Calculated properties

* SrPd2Ga2 (P4/nmm): DFT-r2SCAN imaginary part of the interband dielectric function at 3 eV 5.0, imaginary part of the interband dielectric function at 5 eV 4.3
* Zn16MgY2 (R3m): DFT-r2SCAN imaginary part of the interband dielectric function at 3 eV 20, imaginary part of the interband dielectric function at 5 eV 5.1
* FeCa2O4 (I4/mmm): r²SCAN+U imaginary part of the interband dielectric function at 3 eV 6.3, imaginary part of the interband dielectric function at 5 eV 1.2
* MnCu2TlS4 (I-42m): DFT-r2SCAN imaginary part of the interband dielectric function at 3 eV 5.1, imaginary part of the interband dielectric function at 5 eV 5.1
* GaCoFeSi (F-43m): DFT-r2SCAN imaginary part of the interband dielectric function at 0.5 eV 24, imaginary part of the interband dielectric function at 0.75 eV 22, imaginary part of the interband dielectric function at 1 eV 24, imaginary part of the interband dielectric function at 1.25 eV 25, imaginary part of the interband dielectric function at 1.5 eV 26, imaginary part of the interband dielectric function at 2 eV 19
* Ga4ZnCu3Ca2 (P-4m2): DFT-r2SCAN imaginary part of the interband dielectric function at 3 eV 4.8, imaginary part of the interband dielectric function at 5 eV 6.0
* Sc2TiZn (P4/mmm): DFT-r2SCAN imaginary part of the interband dielectric function at 3 eV 11, imaginary part of the interband dielectric function at 5 eV 5.1
* LiMoFeAl (F-43m): DFT-r2SCAN imaginary part of the interband dielectric function at 0.5 eV 0.22, imaginary part of the interband dielectric function at 0.75 eV 10, imaginary part of the interband dielectric function at 1 eV 33, imaginary part of the interband dielectric function at 1.25 eV 72, imaginary part of the interband dielectric function at 1.5 eV 71, imaginary part of the interband dielectric function at 2 eV 35
* Fe6CrV (Pm-3): DFT-r2SCAN imaginary part of the interband dielectric function at 0.5 eV 52, imaginary part of the interband dielectric function at 0.75 eV 37, imaginary part of the interband dielectric function at 1 eV 33, imaginary part of the interband dielectric function at 1.25 eV 27, imaginary part of the interband dielectric function at 1.5 eV 32, imaginary part of the interband dielectric function at 2 eV 36
* Sn3CuPt4Ba2 (P-4m2): DFT-r2SCAN imaginary part of the interband dielectric function at 0.5 eV 69, imaginary part of the interband dielectric function at 0.75 eV 37, imaginary part of the interband dielectric function at 1 eV 26, imaginary part of the interband dielectric function at 1.25 eV 19, imaginary part of the interband dielectric function at 1.5 eV 16, imaginary part of the interband dielectric function at 2 eV 14
* WTaSi (Pnma): DFT-r2SCAN imaginary part of the interband dielectric function at 0.5 eV 100, imaginary part of the interband dielectric function at 0.75 eV 59, imaginary part of the interband dielectric function at 1 eV 39, imaginary part of the interband dielectric function at 1.25 eV 26, imaginary part of the interband dielectric function at 1.5 eV 22, imaginary part of the interband dielectric function at 2 eV 20
* MnTa2B2 (Immm): DFT-r2SCAN imaginary part of the interband dielectric function at 0.5 eV 66, imaginary part of the interband dielectric function at 0.75 eV 49, imaginary part of the interband dielectric function at 1 eV 39, imaginary part of the interband dielectric function at 1.25 eV 31, imaginary part of the interband dielectric function at 1.5 eV 31, imaginary part of the interband dielectric function at 2 eV 21
* Sn5InMg6 (Immm): DFT-r2SCAN imaginary part of the interband dielectric function at 0.5 eV 91, imaginary part of the interband dielectric function at 0.75 eV 37, imaginary part of the interband dielectric function at 1 eV 14, imaginary part of the interband dielectric function at 1.25 eV 7.0, imaginary part of the interband dielectric function at 1.5 eV 4.8, imaginary part of the interband dielectric function at 2 eV 21
* La2RuCu3 (Cm): DFT-r2SCAN imaginary part of the interband dielectric function at 3 eV 14, imaginary part of the interband dielectric function at 5 eV 6.0
* Sn4AuIr3Sr2 (P-4m2): DFT-r2SCAN imaginary part of the interband dielectric function at 0.5 eV 86, imaginary part of the interband dielectric function at 0.75 eV 59, imaginary part of the interband dielectric function at 1 eV 38, imaginary part of the interband dielectric function at 1.25 eV 25, imaginary part of the interband dielectric function at 1.5 eV 17, imaginary part of the interband dielectric function at 2 eV 12
* Pt3Rh (P4/mmm): DFT-r2SCAN imaginary part of the interband dielectric function at 0.5 eV 166, imaginary part of the interband dielectric function at 0.75 eV 101, imaginary part of the interband dielectric function at 1 eV 61, imaginary part of the interband dielectric function at 1.25 eV 42, imaginary part of the interband dielectric function at 1.5 eV 33, imaginary part of the interband dielectric function at 2 eV 24